{"compound": "BAs:Zn (F-43m, N_Zn = 5.7×10²⁰ cm⁻³, 1.56% of B sites)", "system": "periodic doping, neutral charge state, lattice vectors held at pristine r2SCAN values, -43m symmetry at the dopant", "method": "r2SCAN", "remark": "not checked against measurements", "mean bond distance between the zinc atom and its first neighbours [angstrom]": 2.262, "off-site displacement of the zinc atom [angstrom]": 0.00, "average nearest-neighbor distance of the replaced atom in the undoped crystal [angstrom]": 2.072}